Computed values

According to HSE, C12H12N2O2S2Zn in Fdd2 has a calculated band gap of 3.08 eV.